At the r2SCAN on HSE06 geometries level, the Li–F complex (Li_{Zn}–F_{O}) in InGaZnO4 (IGZO) [P2/m, No. 10] (Ga and Zn ordered in rows, charge +2, spin 1, on the O site with 3 In and 1 Zn at a mean 2.12 Å, about C1 symmetry, nucleus: O with 2 Ga at 1.86 to 2.11 Å and 2 Zn at 2.04 to 2.05 Å, 2.65 Å from the atom with the most spin) shows a quadrupole coupling eQVzz/h of ¹⁷O of -2.69 MHz and a net spin on the atom (in its Voronoi cell) of 0.067 electrons.

At the transition-state theory on r2SCAN+rVV10 (no better than guessing on published processes) level, the initial uptake of Mo(CO)6 after the inhibitor trimethylamine (100 Pa; a full layer wherever it stays) on bare Mo(110) versus amorphous Si3N4 with surface densities of 4.3 nm⁻² NH2 and 4.3 nm⁻² NH (p_precursor = 10 Pa) (remark: this method missed its lab check on sticking probabilities; first steps on ideal surfaces, not a film's selectivity; one patch of a glass that a learned potential made; the slab has a lower form; this approach missed its lab check on selectivity; uptake on Mo(110) is rough) shows a log10 of the uptake rate on Mo(110) over that on Si3N4 (150 °C) of 11.7, a log10 of the uptake rate on Mo(110) over that on Si3N4 (250 °C) of 9.8 and a log10 of the uptake rate on Mo(110) over that on Si3N4 (350 °C) of 8.1.

According to optB88-vdW//rev-vdW-DF2, SiClCH2CHCH2(ads) → SiCH2CHCH2(ads) + Cl(ads) on Si-terminated PtSi(011) (axes b < a < c) (remark: not checked against measurements) has a reaction energy (each species adsorbed separately) of -0.11 eV.

At the r2SCAN+rVV10 level, the reaction Zr* + 4 F* + Zn(C2H5)2(g) → Zr vacancy + ZrF3(C2H5)(g) + ZnF(C2H5)(g) at a top Zr atom (originally bonded to 6 F) on (-111) face of β-ZrF4 (surface area of 1.80 nm² per cell) (remark: this method missed its lab check on which materials etch) shows an overall reaction energy per atom removed of 3.86 eV.

At the transition-state theory on HSE06-D3(BJ)//r2SCAN+rVV10 level, the reaction [C6H6N]* + MoCl5 → Cl* + [C6H6N]MoCl4 at a full inhibitor layer of aniline (bound by aniline + OH* → C6H6N* + H2O; 4.2 per nm²) on Cu2O(100) with a bridging OH density of 5.6 nm⁻², as a model of the native oxide on Cu (supercell area 1.43 nm², p_gas = 10 Pa) (remark: not checked against measurements; a surface atom is drawn up, over an unknown barrier; from a constrained structure, not a true saddle; its electronic state is in doubt; the adsorbed precursor is ionized, so this holds only at about one per cell; with estimated vibrations) shows a Arrhenius activation energy of the reaction from the adsorbed state (400 °C) of 2.17 eV and a log10 of the rate constant of the reaction from the adsorbed state in s⁻¹ (400 °C) of -3.4.

According to HSE06 ΔSCF, an N atom (bonded to 2 Si at 1.62 to 1.65 Å with an angle of 140°; 3.2 Å from the defect's centre; 2.5 Å into the amorphous Si3N4 from the interface) at a Si dangling bond (backed by two N and one O) (charge -1; 0.2 Å into the amorphous Si3N4 from the interface) in a stack of SiO2 over Si3N4 (remark: atoms' shifts narrowly missed their lab check; one small model of the interface) has a core-level N 1s binding-energy shift (relative to the same atom without the defect) of -2.55 eV.

At the scalar-relativistic r2SCAN level, the isolated neutral Ba–Os diatomic system (projectile: Os, target: Ba at rest, energy: lab frame, scattering: classical, potential: repulsive part, state: lowest found) (remark: not checked against measurements) shows a nuclear stopping cross section (at 239 eV) of 641 eV Å², a nuclear stopping cross section (at 716 eV) of 1310 eV Å², a nuclear stopping cross section (at 2385 eV) of 2580 eV Å² and a nuclear stopping cross section (at 7156 eV) of 4360 eV Å².

According to optB88-vdW//rev-vdW-DF2, the reaction Al(acac)(CH3)* → Al(acac)* + CH3* on Rh(211) (acac: acetylacetonate) (remark: the same calculation in rev-vdW-DF2 missed its lab check) has an activation barrier from the adsorbed reactant of 0.13 eV.

According to ωB97M-V//ωB97X-D3(BJ), the gas-phase dissociation RhHF2⁻ → RhF2⁻ + H (remark: not checked against measurements) has a dissociation energy at 0 K of 2.48 eV.

According to HISS, H interstitial close to the Si(110)/SiO2 interface (0.0 Å into the Si from interface 2, bonded to 1 O at charge +1, bonded to 1 Si at charge -1) (remark: one site in one model; a metastable level in HSE06; a charge may be bound only by the small cell; the same calculation in HSE06 missed its lab check) has a transition level above valence band of Si (0/-1) of 0.90 eV.

According to PBE0-D3(BJ)/SMD//B3LYP-D4, hydrolytic cleavage of the germanium–sulfur bond of the GeS2 model compound GeH2(OH)-SGeH3 by H3O⁺ in aqueous acid (extra explicit H2O: 3, etchant: 1 mol/L, pathway: direct, no adduct) (remark: this method missed its lab check; probably too high, as the hydronium must stay beside the bond) has a Gibbs energy of the reactant complex relative to the separated reactants (25 °C) of 20.2 kJ/mol, a Gibbs energy of the transition state relative to the separated reactants (Ge-O forms, Ge-S breaks and 2 H transfers, 25 °C) of 96.4 kJ/mol and a Gibbs energy of the product complex relative to the separated reactants (25 °C) of 52.5 kJ/mol.

According to ωB97M-V//PBE0-D3(BJ), the gas-phase reaction ClF3 → ClF2 + F (remark: not checked against measurements) has a bond dissociation enthalpy at 298 K of 198.0 kJ/mol, a Gibbs energy of reaction at 298 K and 1 bar of 156 kJ/mol, a Gibbs energy of reaction at 500 K and 1 bar of 127 kJ/mol and a Gibbs energy of reaction at 700 K and 1 bar of 98 kJ/mol.

At the ωB97M-V//r2SCAN+rVV10 level, atomic O adsorbed on dried amorphous SiO2, with strained, exposed Si and 1.4 free OH per nm² (coverage of 0.69 nm⁻²) (remark: the same calculation in r2SCAN+rVV10 missed its lab check; one small patch, and a learned potential made the glass; the surface is metastable, as it has a lower form; a bond of the surface opens) shows an adsorption energy (negative if bound) of -2.36 eV and an adsorption energy (against half a free O2 molecule) of 0.32 eV.

According to r2SCAN+rVV10, the removal of one surface atom as GaF3(g) on GaN(0001) surface with 3/4 ML OH and 1/4 ML H2O atop Ga, after substitution of F for 5.7 OH per nm² (surface area of 1.05 nm² per cell) (remark: not checked against measurements; an upper bound; the polar slab has an unscreened field; the starting surface has a lower form) has a removal energy (at the easiest site found, with any ligands taken from the surface) of 7.05 eV.

According to r2SCAN+rVV10, a freestanding (111)-oriented film of R3-phase HfO2 (5 cation layers thick) (indexed on a 5.1 × 5.1 × 5.1 Å cell, with 4 H2O taken up on each face per 44 Å² cell, faces named by its polarization as cut) (remark: not checked against measurements; the film left that phase as it relaxed, and what it became depends on the search) has a mean bond length in cation layer 1 (counted from the polarization's positive face) of 2.096 Å, a mean bond length in cation layer 2 (counted from the polarization's positive face) of 2.103 Å, a mean bond length in cation layer 3 (counted from the polarization's positive face) of 2.105 Å, a mean bond length in cation layer 4 (counted from the polarization's positive face) of 2.102 Å and a mean bond length in cation layer 5 (counted from the polarization's positive face) of 2.109 Å.

At the scalar-relativistic r2SCAN level, the isolated neutral F–Y diatomic system (zero of energy at infinitely separated atoms, lowest electronic state obtained) (remark: not checked against measurements) shows an interaction energy (1.6 Å apart) of -4.666 eV.